| crystal | space group | method | remark | maximum local spin moment [μB] |
|---|---|---|---|---|
| Sr2TiMnO6 | P4/mmm | GGA-PBEsol | not the ground state | 2.317 |